Calculated properties

compound & symmetry & system & theory & remark & result \\
\hline
adsorbed AlH$_3$(N(CH$_3$)$_3$) on CoAl(110) with mixed Al/Co termination and a precoverage of 6.6 CO per nm² & - & supercell area of 0.91 nm² & RPBE//rev-vdW-DF2 & the same calculation in rev-vdW-DF2 missed its lab check on clean surfaces & adsorption energy (negative if bound) -1.42 eV \\
Ge dangling bond back-bonded to three O atoms near the GeO$_2$/Ge(111) interface & - & 5.9 Å into the a-GeO$_2$ from interface 2 & HSE & one site in one model; this method missed its lab check & vertical level above valence band of Ge (charge -1 to 0) -0.44 eV; relaxation energy after the vertical transition (charge -1 to 0) 0.94 eV; mass-weighted displacement ΔQ between the charge states (0/-1) 4.2 amu^½ Å \\
monoclinic HfO$_2$ & P2$_1$/c, monoclinic & complex formed by a titanium atom occupying a hafnium lattice site and a fluorine atom occupying an oxygen lattice site (TiHf–FO), O site type: 3 × Hf at mean 2.08 Å, spin polarization 0 μB at q = +1 and 1 μB at q = 0, metastable minimum used for q = 0 & HSE & the host also self-traps holes; such barriers missed their lab check, and real ones can be far lower & classical capture barrier from the configuration-coordinate curves (hole capture at charge 0) 1.44 eV; Marcus capture barrier (hole capture at charge 0) 1.17 eV \\
monoclinic ZrO$_2$ & P2$_1$/c, monoclinic & complex formed by an yttrium atom occupying a zirconium lattice site and a nitrogen atom occupying an oxygen lattice site (YZr–NO), lowest-energy structure taken separately for each charge & DD-r²SCAN & the supercell may bias an open shell's anisotropy; not checked against measurements & slope of the formation energy with tensile biaxial strain in the (001) plane (charge +3, Fermi level at the valence band top) -51 meV/%; slope of the formation energy with tensile strain under uniaxial stress along [100] (charge +3, Fermi level at the valence band top) -38 meV/% \\
MoBr$_4$ on Si-terminated Mo$_3$Si(110) with 17.7 Mo atoms per nm² preadsorbed & - & supercell area of 1.35 nm² & rev-vdW-DF2 & this method missed its lab check on clean surfaces; an adsorbed state may be short-lived; it may split as it lands & adsorption energy (negative if bound) -7.42 eV \\
amorphous Hf2Si2O5N2 & - & reaction Si-O + HCl → Si-Cl + H-O of one molecule with one Si-O bond, at one 1.6 Å bond picked for a low transition state and for a low product, with the attacked Si bonded to 3 O and 1 N, and the leaving O to 1 Si and 1 Hf at an angle of 137° to the bond & r²SCAN on r²SCAN+rVV10 geometries & the same calculation in r2SCAN+rVV10 missed its lab check on reaction energies; a learned potential made the glass; other bonds change too; the search is unsure in glasses with a metal; the attacked bond doesn't fully break & reaction energy (from the free gas and the empty glass, negative if favourable) 0.19 eV \\
clean β-Si$_3$N$_4$(0001) surface & - & C atom (bonded to 3 H and C; C-C 1.52 Å) of intact adsorbed Ru(EtCp)2, adsorption density 0.67 nm⁻² & r²SCAN+rVV10 & the surface is metastable, as it has a lower form; partly dissociated, with a bond stretched by over 18% & bond length C-H 1.09 Å; height above the adsorbate-free surface's top heavy atom 5.8 Å \\
ordered In$_{0.5}$Al$_{0.5}$P & P-4m2, tetragonal & molybdenum atom occupying an indium lattice site (MoIn) & r²SCAN & the spin is unsure & unpaired electrons (charge +1) 2; local moment on the Mo atom (charge +1, in its PAW sphere) 1.60 μB \\
fluorinated rutile SnO2(110), with 9.3 F per nm² & - & reaction Sn(THF)* + 4 F* → Sn vacancy + SnF4(THF)(g) at a top Sn atom (originally bonded to 5 O and 1 F), 1.29 nm² cell & ωB97M-V//r²SCAN+rVV10 & not checked against measurements; a state may be metastable; sensitive to the slab's thickness & desorption energy of the etch product 4.25 eV \\
β-Ga2O3 & C2/m & Re on Ga's site, charge +3, spin 1/2, on the Ga site with 6 O at a mean 2.00 Å, about Cs symmetry, nucleus: Ga with 4 O at 1.81 to 1.92 Å, 3.42 Å from the atom with the most spin, mean of 2 alike & DD-PBE0 on HSE06 geometries & - & quadrupole coupling eQVzz/h of ⁶⁹Ga 37.3 MHz; net spin on the atom (in its Voronoi cell) 0.007 electrons \\
gas-phase dissociative ionization e⁻ + SbMe2(NEtMe) → SbMe(NEtMe)⁺ + CH3 + 2 e⁻ & - & - & CCSD(T)//ωB97X-D3(BJ) & not checked against measurements & thermochemical threshold energy at 0 K 8.68 eV \\
Rh_Ti defect 0.2 Å beneath the Si/Ti-terminated (0001) surface of Ti$_5$Si$_3$ & - & - & rev-vdW-DF2 & this method missed its lab check on pure metals & substitution energy (Rh taken from solid Rh, Ti returned to solid Ti) -0.59 eV; segregation energy (from the like site 5.1 Å deep, negative if this site is favored) -0.98 eV \\
amorphous In-Zn oxide (In:Zn = 1:2) & - & O atom (bonded to 2 In and 2 Zn at 1.97 to 2.27 Å), defect-free, quenched sample 3 & HSE06 on r²SCAN geometries & such values missed their lab check; a learned potential made the glass; the sign means little, as η is near 1 & quadrupole coupling C_Q of ¹⁷O 2.30 MHz \\
TiN(111), with a full layer of NH in the places of the next N & - & reaction N-H* + Si2Cl6 → N-Si(SiCl3)Cl2* + HCl (first ligand exchange; SiCl3 = trichlorosilyl), 0.93 nm² supercell & transition-state theory on rev-vdW-DF2//r²SCAN+rVV10 & r2SCAN+rVV10 missed its lab check on barriers; a lower path may exist & log10 of the rate of crossing the barrier in s⁻¹ (from the gas at 1 Torr, per free site, 100 °C) -12.0; log10 of the rate of crossing the barrier in s⁻¹ (from the gas at 1 Torr, per free site, 200 °C) -9.6; log10 of the rate of crossing the barrier in s⁻¹ (from the gas at 1 Torr, per free site, 300 °C) -8.0; log10 of the rate of crossing the barrier in s⁻¹ (from the gas at 1 Torr, per free site, 400 °C) -6.9; log10 of the rate constant of crossing the barrier in s⁻¹ (from the adsorbed state, 100 °C) -5.1; log10 of the rate constant of crossing the barrier in s⁻¹ (from the adsorbed state, 200 °C) -1.6 \\
amorphous In-Ga-Zn oxide (In:Ga:Zn = 2:1:1) & - & In atom (bonded to 5 O; 3.54 Å from the defect) at an O vacancy with one H 2.6 Å away (charge -1; as H on metal; the missing O was bonded to 2 In and 2 Zn; the metals nearest to the vacant site are Zn at 1.6 Å, In at 1.9 Å, In at 2.1 Å, Zn at 2.5 Å and Zn at 3.5 Å) & r²SCAN & not checked against measurements; a learned potential made the glass; metals trap two of the electrons, and in HSE06 such forms are almost never as stable as charge +1; without the cell's charged background, about 0.2 eV higher per unit of positive charge; with the core hole its sign may differ & initial-state In 1s binding-energy shift (relative to its element's mean in the defect-free film) 0.28 eV; initial-state In 1s binding-energy shift (relative to the same atom without the defect) -0.05 eV \\
Al & Fm-3m, cubic & Al-site Pt impurity at the 60° dislocation (b = 1/2⟨110⟩), slip vector 1/2⟨110⟩ on (111), line sense along ⟨110⟩, one defect per 8.5 Å of dislocation length & GGA-PBEsol & - & distance from Pt to its nearest atom (in the bulk) 2.79 Å; Löwdin charge of Pt (in the bulk) 0.47 e \\
CH$_3$CH(CH$_3$)OH(a) → CH$_3$C(CH$_3$)OH(a) + H(a) on Ru(0001) precovered with 2.9 trimethylenemethane/nm² & - & 1.02 nm² cell, tmm: trimethylenemethane & RPBE//rev-vdW-DF2 & - & energy of the transition state relative to the gas-phase reactant 3.11 eV \\
ferroelectric LiTaO3 & R3c & interstitial Pd, with the pure elements as reservoirs & rev-vdW-DF2 with HSE06 band edges & a lower state may be missing; the guest may have taken a host atom's site; not checked against measurements & formation energy with Fermi level in mid gap 2.88 eV; most stable charge with Fermi level in mid gap 2 e \\
a-InGaO (In:Ga = 1:1) & - & O atom (bonded to 2 In and 1 Ga; 2.68 Å from the defect) at interstitial H (charge -1; as H on metal; nearest metals Ga at 1.5 Å, Ga at 1.7 Å, Ga at 2.9 Å, In at 3.0 Å and In at 3.3 Å) & LAK on r²SCAN geometries & such values missed their lab check; a learned potential made the glass; usually not the lowest form at this charge & quadrupole coupling C_Q of ¹⁷O 3.86 MHz \\
a-GaZnO (Ga:Zn = 1:2) & - & O atom (bonded to 1 Ga and 3 Zn; 3.99 Å from the defect) (the lower in shift of 2 such) at an O vacancy (charge +2; the missing O was bonded to 2 Ga and 1 Zn; nearest metals Zn at 2.8 Å, Ga at 2.9 Å, Ga at 3.0 Å, Zn at 3.0 Å and Ga at 3.3 Å) & r²SCAN & not checked against measurements; a learned potential made the glass; includes a lasting rearrangement of the glass; without the cell's charged background, about 0.2 eV higher per unit of positive charge; with the core hole its sign may differ & initial-state O 1s binding-energy shift (relative to its element's mean in the defect-free film) 0.36 eV; initial-state O 1s binding-energy shift (relative to the same atom without the defect) 0.06 eV \\
4L GaSe (AbbA BccB CaaC BccB stacking) & - & site order: bottom to top, uppercase = anion & optB86b-vdW & not checked against measurements & calculated band gap 1.10 eV \\
antipolar o-Hf$_{0.5}$Zr$_{0.5}$O$_2$ (001) film (Pbca, freestanding, 6 cation layers thick) & - & indexed on a 10.0 × 5.2 × 5.1 Å cell, Hf and Zr in alternate planes, bare, doped with 2 N for O and 1 O vacancy per 53 Å² cell, dopants in the outermost cation layer & r²SCAN on r²SCAN+rVV10 geometries & the same calculation in r2SCAN+rVV10 missed its lab check; includes a lasting rearrangement of the host; the doped film is only metastable with the dopants in the middle; includes a lasting rearrangement of the host with the dopants in the middle; includes a rearrangement of a face with the dopants in the middle & segregation energy from the film's middle (negative if favorable) -0.451 eV per N \\
α-quartz SiO2(10-10) with 7.6 vicinal silanols per nm², after replacing 5.3 OH per nm² by F & - & 1.31 nm² supercell & r²SCAN+rVV10 & - & shift of the vacuum level from the unmodified surface (against the potential deep in the slab) 0.45 eV \\
sinoite (Si$_2$N$_2$O) & - & complex formed by a nitrogen-on-oxygen antisite and a carbon atom occupying a nitrogen lattice site (NO–CN), charge +1, spin 1/2, about C1 symmetry, nucleus: Si with 1 O at 1.62 Å and 3 N at 1.72 to 1.76 Å, 5.57 Å from the atom with the most spin & PBEsol on HSE06 geometries & - & net spin on the atom (in its Voronoi cell) 0.004 electrons \\
8-formula-unit CaTiO$_3$ perovskite supercell with 1 In substituted for Ti and 1 F for O & - & most favorable arrangement found, cell and ions relaxed, space group P1, pseudo-cubic axes with a ≤ b ≤ c, monodomain fixed-strain response at 0 K & DFT-LDA & the same calculation in r2SCAN+rVV10 missed its lab check; functionals disagree on how polar it is; the cell is polar, so this may be a frozen ferroelectric's response; r2SCAN+rVV10 overestimates undoped CaTiO3's permittivity & permittivity between fields of ±1 MV/cm (along b) 135; polarization induced by 1 MV/cm (along b, in the stiffer sense) 9.25 μC/cm²; energy density stored at 1 MV/cm (along b, in the stiffer sense) 3.83 J/cm³; polarization induced by 1 MV/cm (along b, in the softer sense) 14.46 μC/cm²; energy density stored at 1 MV/cm (along b, in the softer sense) 5.40 J/cm³ \\
InGaZnO4 & P2/m & Li on Zn's site next to Si on Ga's site, with its cations ordered, net spin 1 μB at charge +1 and 0 μB at charge 0 & HISS & such values missed their lab check & effective phonon energy (charge +1, along the +1/0 configuration coordinate) 27 meV; relaxation energy (charge 0, from the geometry of charge +1) 1.59 eV; Huang Rhys factor (charge 0, from the geometry of charge +1) 46; effective phonon energy (charge 0, along the +1/0 configuration coordinate) 31 meV; emission width at 0 K (electron capture at charge +1) 0.49 eV \\
SiH$_3$CH$_3$* scission to SiH$_2$CH$_3$* + H* on Si-terminated RhSi (011) (MnP structure type, axis convention b < a < c) precovered by 20.2 Rh nm⁻² & - & supercell area of 1.58 nm² & r²SCAN+rVV10//rev-vdW-DF2 & not checked against measurements; it may split as it lands & reaction energy (each species adsorbed separately) -2.32 eV \\
MgO & Fm-3m, cubic & zirconium atom occupying a magnesium lattice site (ZrMg), spin state with total moment 0 μB for defect charge +2 and 1 μB for defect charge +1 & DD-r²SCAN + one-dimensional multiphonon theory with HSE06 coupling & the carrier changes its orbital on the way; from an extrapolated curve; other routes probably dominate; such values missed their lab check badly, and real capture can be far faster & direct multiphonon capture cross-section at 300 K (electron capture at charge +2) 9.2e-20 cm² \\
reaction Ti(CH3)2Cp2* → Ti(CH2)(CH3)Cp2* + H* on Si/Ti-terminated C54-TiSi2(131) (axes a < b < c) & - & - & RPBE//rev-vdW-DF2 & this method puts whole depositions too far uphill; an adsorbate's ring lies on the surface, and has nearly left its metal & reaction energy (each species adsorbed separately) 1.11 eV \\
ZnS(0001) & P6$_3$mc, hexagonal & structure: wurtzite, slab: 18.8 Å, cut: stepped, surface cell: 7.62 × 7.62 Å, cell angle: 60°, site: S on one of the two faces, depth below the outermost atom: 0.07 Å & r²SCAN & may depend on the slab's thickness & Bader charge -0.86 e; shortest S-Zn distance 2.225 Å \\
polar Pca2₁ Hf$_{0.5}$Zr$_{0.5}$O$_2$ containing Er on 6.25% of cation sites together with compensating O-site vacancies on 1.56% of O sites & - & epitaxially strained to the (001) plane of the polar phase at +2% biaxial strain, in its own lowest-energy orientation, single Hf$_{15}$Zr$_{15}$Er$_2$O$_{63}$ SQS & HSE06 on r²SCAN+rVV10 geometries & not checked against measurements; 4f levels left out & highest filled level relative to the polar Pca21 film's (aligned at the anions) -0.02 eV; lowest empty level relative to the polar Pca21 film's (aligned at the anions) 0.05 eV \\
K atom dissolved interstitially in amorphous Ta$_{50}$C$_{25}$N$_{25}$ & - & inserted into the largest voids, then relaxed, average over sites & r²SCAN & a learned potential made the glass & Bader charge of K (at the easiest hop's saddle) 0.59 e; Bader volume of K (at the easiest hop's saddle) 13.6 Å³; magnetic moment of K (at the easiest hop's saddle) 0 μB; distance from K to its nearest atom (at the easiest hop's saddle) 2.39 Å \\